Computed values

* Ti2Pt2Pd (P4/mbm), Ir-on-Pt substitution, site fraction 1/12: DFT-HSE06 density of states within about 0.4 eV of the Fermi level 0.344 states/eV per atom
* LaPdPb (P31m), Sn-on-Pb substitution, site fraction 1/9: vdW-DF2 density of states within about 0.4 eV of the Fermi level 0.470 states/eV per atom
* Hf2Pd2Te7Cl (P-3m1), middle pair: r2SCAN+rVV10 density of states within about 0.4 eV of the Fermi level 0.515 states/eV per atom
* Sc2AgSi2 (P4/mbm), neutral Sc-on-Ag antisite, 30-atom simulation cell: MS-PBEl density of states within about 0.4 eV of the Fermi level 0.462 states/eV per atom
* Sc3RhCu2Al3 (P-62m): DFT-r2SCAN density of states within about 0.4 eV of the Fermi level 0.665 states/eV per atom
* Ta3Nb3Co7 (R3m): DFT-r2SCAN density of states within about 0.4 eV of the Fermi level 1.141 states/eV per atom
* Cd4FeOTe2Se2 (C2): DFT-PBEsol density of states within about 0.4 eV of the Fermi level 0.335 states/eV per atom, spin polarisation near the Fermi level -86.45 %, largest spin moment on one atom 3.154 μB, energy of mixing from Cd4FeOSe4 and Cd4FeOTe4 in the I-4 structure 5.980 meV/atom
* Hf8Ga2C3N3 (P-3m1), neutral Ga-on-C antisite (site 1 of 2), 48-atom simulation cell: DFT-PBEsol density of states within about 0.4 eV of the Fermi level 0.296 states/eV per atom
* MoOI2Cl2 (P1): rev-vdW-DF2 density of states within about 0.4 eV of the Fermi level 0.408 states/eV per atom
* HfTi5NbN7 (Imm2), Mo substituting for Ti (site 5 of 5), 20% Mo: DFT-HSE06 density of states within about 0.4 eV of the Fermi level 0.258 states/eV per atom
* BaPbTa2O6 (Cmmm): DFT-r2SCAN density of states within about 0.4 eV of the Fermi level 0.344 states/eV per atom
* ScPt2Ga7 (Fmmm), Si-on-Ga substitution (12-fold site), site fraction 1/21: rev-vdW-DF2 density of states within about 0.4 eV of the Fermi level 0.285 states/eV per atom